First-principles data

[PBE] Cd2BaSb2 in P-3m1: volume per atom = 33.5 Å³/atom
[WC] 4H-silicon carbide, (10-10) slab, 10.7 Å film with H-terminated surfaces (remark: doubtful: it includes the strain energy of another functional's geometry): γ (relative to bulk and molecular H2) = -0.006 J m⁻²
[r2SCAN] ordered Sn0.25Ge0.75 in R3m: cell parameter a = 4.180 Å, length of lattice vector c = 20.50 Å, theoretical density = 5.404 g/cm3, mean NN distance = 2.510 Å, d_min (non-H atoms only) = 2.456 Å
[LDA] HfSnPt2S8 in C2/m: computed Eg = 0.44 eV
[PBE+D3(BJ)] InGa2AsSb2 in I-4m2: near-Fermi-level density of states (DOS, window half-width ≈ 0.2 eV) = 0.384 states/eV per atom
[HSE06+D4] ordered Cd0.5Hg0.5Te in P3m1, (11-20) slab, film 9.2 angstroms in thickness: electron affinity χ = 3.73 eV
[r2SCAN] InSc2N3 in P-3m1, neutral lithium in an interstitial position (Li_i), 48 atoms per supercell: largest host-atom relaxation distance = 0.308 Å
[PBE] Zn3CaSe4 in Amm2, (010) slab, film 15.2 angstroms in thickness: mean NN distance = 2.459 Å, distance between the top and bottom atomic planes of the slab = 14.00 Å, minimum atomic pair distance r_min = 2.341 Å